Calculations on Hf₂Zr₃In (P4/mmm, tetragonal) with DFT (PBEsol) yield a volume of 22 Å³/atom.
Calculations on BiSbS₂F₂ (Pmn2₁, orthorhombic) with HSE06+D3(BJ) (remark: doubtful: the cell and its end members may not have kept one structure) yield an energy of mixing from BiSF and SbSF in the Pnma structure of 4.934 meV/atom.
With DFT (LDA), we obtain for ScTa₃Zr₂ (P6̄2m, hexagonal) (remark: doubtful: it includes the strain energy of another functional's geometry) a formation energy of 0.3 eV/atom.
With DFT (r2SCAN), we obtain for TiPdPtIn (F4̄3m, cubic) a density of states within about 0.2 eV of the Fermi level of 0.762 states/eV per atom, a mean Fermi velocity of 3.369 10⁵ m/s, a Drude plasma energy (mean over directions) of 3.892 eV and a resistivity times mean free path, ρλ (mean over directions) of 12.08 10⁻¹⁶ Ω m².
With r2SCAN50, we obtain for LiYPtSi (F4̄3m, cubic) a calculated band gap of 3.1 eV.
With AM05, we obtain for Be₄Te₃Se (Amm2, orthorhombic) (under biaxial strain of +1% in the (010) plane) a lowest optical phonon at the zone centre (negative if imaginary) of 29.51 cm⁻¹.
Calculations on MgGa₂O₃Se (P1, triclinic) with DFT (PBEsol) yield a shear modulus (Hill average) of 31.77 GPa, a Young's modulus (Hill average) of 83.71 GPa, a Poisson's ratio (Hill average) of 0.317, a longitudinal speed of sound in a polycrystal of 5.141 km/s and a transverse speed of sound in a polycrystal of 2.660 km/s.
With PET-MAD-S 1.6 (machine-learned potential), we obtain for Ti2MoCu6 (P6/mmm) (remark: without LO-TO splitting) a highest zone-center phonon frequency of 265 cm-1.
Calculations on Al₅SbAs₄ (Immm, orthorhombic) with DFT (r2SCAN) yield a volume of 19 Å³/atom.
With DFT (PBEsol), we obtain for Li₂ZnPbO₄ (I4̄2m, tetragonal) an elastic constant C13 of 67.66 GPa, an elastic constant C33 of 69.21 GPa, an elastic constant C44 of 45.46 GPa, a Poisson's ratio (Hill average) of 0.334, a longitudinal speed of sound in a polycrystal of 4.369 km/s and a transverse speed of sound in a polycrystal of 2.181 km/s.
Calculations on MoNi2 (P6/mmm) with DFT (PBEsol) yield a density of states within about 0.2 eV of the Fermi level of 0.861 states/eV per atom, a mean Fermi velocity of 4.054 10⁵ m/s, a shear modulus (Hill average) of 108.7 GPa, a Young's modulus (Hill average) of 286.6 GPa, an elastic constant C11 of 445.5 GPa and an elastic constant C12 of 209.8 GPa.
Calculations on Bi₂O₂Te (I4/mmm, tetragonal) (ε_[001] = +2%, uniaxial) with DFT (PBEsol) yield a volume of 20 Å³/atom.